- CH adsorbed on Ru(0001) precovered with 5.9 N per nm², 1.02 nm² cell: optB88-vdW//rev-vdW-DF2 (remark: the same calculation in rev-vdW-DF2 missed its lab check on clean surfaces) formation energy (against CH4(g) and H2(g)) 1.05 eV, change in adsorption energy from the clean surface (positive if weaker) 0.56 eV
- CH₃CH₂C(O)CCCHCHC* on Mo(321): r2SCAN+rVV10//rev-vdW-DF2 (remark: the same calculation in rev-vdW-DF2 missed its lab check) formation energy (against CH4(g), H2O(g) and H2(g)) 5.82 eV
- O vacancy holding one H in amorphous In-Ga oxide (In:Ga = 1:1), avg. of 5 sites, NN = 3 In + 1 Ga, εF at CBM, vs. 1/2 O₂ and 1/2 H₂: HSE (remark: a learned potential made the glass; not checked against measurements) formation energy (charge +1) 3.34 eV
- Mo(PF₃) bound to the silicon-terminated (101̄1) face of hexagonal-phase MoSi₂: RPBE//rev-vdW-DF2 (remark: the same calculation in rev-vdW-DF2 missed its lab check) formation energy (against Mo(s), HF(g), PH3(g) and H2(g)) -0.95 eV
- SiCl2F adsorbed on Si-terminated NbSi2(10-12): r2SCAN+rVV10//rev-vdW-DF2 (remark: the same calculation in rev-vdW-DF2 missed its lab check) formation energy (against HF(g), SiH4(g), HCl(g) and H2(g)) -3.75 eV
- COH adsorbed on N-terminated ε-TaN(10-11): optB88-vdW//rev-vdW-DF2 (remark: the same calculation in rev-vdW-DF2 missed its lab check) formation energy (against CH4(g), H2O(g) and H2(g)) 0.86 eV
- O vacancy holding one H in amorphous In-Zn oxide (In:Zn = 1:3), avg. of 10 sites, NN = 1 In + 3 Zn, εF at CBM, vs. 1/2 O₂ and 1/2 H₂: HSE (remark: a learned potential made the glass; not checked against measurements) formation energy (charge +1) 2.88 eV
- V_C near the interface of SiO₂ on the polar faces of 4H-SiC, 6.4 Å into the 4H-SiC from interface 1, the Si face, (0001), of 4H-SiC against SiO2, at a site bonded to 4 Si, Fermi level at the VBM of 4H-SiC, against graphite: HSE (remark: one site in one model; not checked against measurements) formation energy (charge +2) 1.61 eV, formation energy (charge +1) 3.16 eV, formation energy (charge 0) 4.77 eV, formation energy (charge -1) 7.47 eV, formation energy (charge -2) 10.23 eV